Calculated properties

According to r2SCAN, the (10-10) surface plane of Be3 Mg1 P4 Si1 [P63mc] has an E_vac − E_VBM of 3.52 eV.
At the r2SCAN level, the (010) surface plane of La1 Mo1 N3 [Pna21] shows an E_vac − E_VBM of 5.19 eV.
According to r2SCAN, the (110) surface plane of magnesium orthosilicate (Mg2SiO4) [Imma] has an E_vac − E_VBM of 5.72 eV.
According to r²SCAN+U, the (11-20) surface of CaFeSn(PO4)3 [R3c] has an E_vac − E_VBM of 8.49 eV.
At the PBEsol level, the (210) surface plane of Au1 Bi1 Ca1 Ce1 O6 [P2/m] shows an E_vac − E_VBM of 5.43 eV.
At the r²SCAN+rVV10 level, the (111) surface plane of Ga1 Ge1 In1 Te1 [Pmma] shows an E_vac − E_VBM of 4.44 eV.
According to r2SCAN, the (110) surface plane of Li1 Mn1 P1 [Pbam] has an E_vac − E_VBM of 2.87 eV.
According to r²SCAN+U, the (10-14) surface plane of Mg1 Ni1 O2 [R-3m] has an E_vac − E_VBM of 4.98 eV.
According to r2SCAN, the (0001) surface of KLiMg2Sb2 [P-3m1] has an E_vac − E_VBM of 2.09 eV.
According to r2SCAN, the (010) surface of NaGdCr4S8 [Pmn21] has an E_vac − E_VBM of 4.70 eV.
According to r²SCAN+rVV10, the (100) surface plane of pyrite-type ruthenium diselenide has an E_vac − E_VBM of 5.20 eV.
At the r2SCAN level, the (010) surface of Ca3YAlTi3O12 [Pc] shows an E_vac − E_VBM of 6.42 eV.
At the r2SCAN level, the (021) surface plane of Be5 C2 N2 Si1 [Pmmn] shows an E_vac − E_VBM of 3.82 eV.
According to r2SCAN, the (001) surface plane of Ba2 Sb2 Te5 [P21] has an E_vac − E_VBM of 5.02 eV.
According to r²SCAN+rVV10, the (0001) surface of MgB4O7 [P6122] has an E_vac − E_VBM of 8.10 eV.
According to r²SCAN+rVV10, the (121) surface plane of samarium tantalum oxynitride perovskite (remark: 4f levels left out) has an E_vac − E_VBM of 5.36 eV.
At the r2SCAN level, the (0001) surface plane of Cr3 O8 Rb1 [P-3] shows an E_vac − E_VBM of 5.03 eV.
According to r²SCAN+U, the (100) surface plane of ramsdellite manganese dioxide [Pnma] has an E_vac − E_VBM of 7.45 eV.
According to r2SCAN, the (001) surface plane of orthorhombic-II zirconia has an E_vac − E_VBM of 7.32 eV.
According to r²SCAN+rVV10, the (11-20) surface plane of Cd4 Hg3 I2 Te6 [P3m1] has an E_vac − E_VBM of 5.51 eV.
At the r2SCAN level, the (001) surface plane of alumotantite (aluminum tantalate) shows an E_vac − E_VBM of 8.13 eV.
At the r²SCAN+rVV10 level, the (103) surface of BaMnCuAsTe [P4/nmm] shows an E_vac − E_VBM of 3.55 eV.
At the r²SCAN+rVV10 level, the (110) surface plane of zinc tin antimonide (ZnSnSb2) [I-42d] shows an E_vac − E_VBM of 4.69 eV.
According to r²SCAN+U, the (001) surface plane of manganese selenite (MnSeO3) [Pnma] has an E_vac − E_VBM of 6.00 eV.